First-principles data

Task: estimate the r²SCAN + transition-state theory result for hydrogen interstitial (H_i) in a-In-Ga-Zn-O with In:Ga:Zn = 2:1:3 (remark: a learned potential made the glass; the activation energy is too high, to judge by measurements).
Answer: σ(Ea) of the defect diffusivity across samples, q = +1, T = 100–400 °C 0.14 eV

Task: estimate the DFT (PBEsol) result for a Co_i center in wurtzite AlN (space group P6_3mc) (q = -1) (remark: from a small supercell, whose images affect the defect strongly).
Answer: on-site spring constant k_min of cobalt in the most compliant direction 16.1 eV/Å², middle eigenvalue of the on-site force-constant matrix of Co 18.2 eV/Å² and largest eigenvalue of the on-site force-constant matrix of Co 18.3 eV/Å²

Q: What does harmonic transition-state theory on rev-vdW-DF2 give for the elementary step HCHO* → HCO* + H* on Mo(110) precovered with 2.3 cyclopentadienyl groups per nm² (cell cross-section 1.75 nm^2) (remark: this method missed its lab check on clean surfaces' barriers; any barrier to entering the layer is left out)?
A: The common logarithm of the reaction probability per surface collision from the gas phase at 300 °C, layer blocking not included is 0.0.

Q: What does hybrid DFT (HSE06) give for a Ni_i center in sapphire (Al2O3) (charge -1, spin 1/2, about C1 symmetry, nucleus: O with 3 Al at 1.81 to 1.94 Å and 1 Ni at 1.98 Å, 1.98 Å from the atom with the most spin) (remark: this charge is never the stable one)?
A: The PAW-sphere p spin population of the atom is 0.048 electrons.